With r²SCAN+rVV10, we obtain for a free-standing (100) film of 4 cation layers cut from non-polar orthorhombic (Pbcn) ZrO2 (indexed on a 5.0 × 5.6 × 5.2 Å cell, bare) (remark: not checked against measurements; the Pbcn crystal isn't quite a minimum; the film left that phase as it relaxed, and what it became depends on the search; the k-mesh can miss a band edge) an ionisation energy (mean of both faces) of 7.68 eV, an electron affinity (mean of both faces) of 3.66 eV and a calculated band gap (counting any surface states) of 4.0 eV.